{"formula": "isolated neutral Cr–As atom pair", "case": "head-on impact, CM-frame energies, lowest electronic state obtained", "xc": "scalar-relativistic MP2", "remark": "not checked against measurements; less sure, as one determinant describes the pair poorly", "turning-point distance for a collision energy of 10 eV [Å]": 1.491}
{"formula": "isolated neutral Fe–As atom pair", "case": "head-on impact, CM-frame energies, lowest electronic state obtained", "xc": "scalar-relativistic LDA", "remark": "not checked against measurements", "turning-point distance for a collision energy of 1 eV [Å]": 1.600, "turning-point distance for a collision energy of 3 eV [Å]": 1.539, "turning-point distance for a collision energy of 10 eV [Å]": 1.408, "turning-point distance for a collision energy of 30 eV [Å]": 1.226, "turning-point distance for a collision energy of 100 eV [Å]": 0.992, "turning-point distance for a collision energy of 300 eV [Å]": 0.777}
{"formula": "isolated neutral P–Cu atom pair", "case": "head-on impact, CM-frame energies, lowest electronic state obtained", "xc": "scalar-relativistic ωB97M-V", "remark": "not checked against measurements", "turning-point distance for a collision energy of 1000 eV [Å]": 0.4704, "turning-point distance for a collision energy of 3000 eV [Å]": 0.3154}
{"formula": "isolated neutral N–Pd atom pair", "case": "head-on impact, CM-frame energies, lowest electronic state obtained", "xc": "scalar-relativistic PBE0", "remark": "not checked against measurements", "turning-point distance for a collision energy of 1 eV [Å]": 1.414, "turning-point distance for a collision energy of 3 eV [Å]": 1.344, "turning-point distance for a collision energy of 10 eV [Å]": 1.208, "turning-point distance for a collision energy of 30 eV [Å]": 1.032, "turning-point distance for a collision energy of 100 eV [Å]": 0.817, "turning-point distance for a collision energy of 300 eV [Å]": 0.631}
{"formula": "isolated neutral Si–Pt atom pair", "case": "head-on impact, CM-frame energies, lowest electronic state obtained", "xc": "scalar-relativistic LDA", "remark": "not checked against measurements; lacks spin-orbit coupling, which matters here", "turning-point distance for a collision energy of 1 eV [Å]": 1.553, "turning-point distance for a collision energy of 3 eV [Å]": 1.515, "turning-point distance for a collision energy of 10 eV [Å]": 1.416, "turning-point distance for a collision energy of 30 eV [Å]": 1.258, "turning-point distance for a collision energy of 100 eV [Å]": 1.032, "turning-point distance for a collision energy of 300 eV [Å]": 0.806}
{"formula": "isolated neutral Y–Ta atom pair", "case": "head-on impact, CM-frame energies, lowest electronic state obtained", "xc": "scalar-relativistic MP2", "remark": "not checked against measurements", "turning-point distance for a collision energy of 300 eV [Å]": 0.935, "turning-point distance for a collision energy of 1000 eV [Å]": 0.695, "turning-point distance for a collision energy of 3000 eV [Å]": 0.514}
{"formula": "an isolated pair of neutral Pd and Au atoms", "case": "lowest electronic state found, head-on collision, by centre-of-mass energy", "xc": "scalar-relativistic Hartree-Fock", "remark": "not checked against measurements", "turning-point distance for a collision energy of 1 eV [Å]": 2.133, "turning-point distance for a collision energy of 3 eV [Å]": 1.996, "turning-point distance for a collision energy of 10 eV [Å]": 1.774, "turning-point distance for a collision energy of 30 eV [Å]": 1.529, "turning-point distance for a collision energy of 100 eV [Å]": 1.238, "turning-point distance for a collision energy of 300 eV [Å]": 0.986}
{"formula": "an isolated pair of neutral Ne atoms", "case": "lowest electronic state found, head-on collision, by centre-of-mass energy", "xc": "scalar-relativistic ωB97M-V", "remark": "the same calculation in r2SCAN missed its lab check on noble gases' repulsion below 80 eV", "turning-point distance for a collision energy of 1000 eV [Å]": 0.3079, "turning-point distance for a collision energy of 3000 eV [Å]": 0.1763}